- B19 VPt in Pmma: r2SCAN electron-phonon coupling constant λ 0.726, electrons' mean free path at 300 K 3.873 nm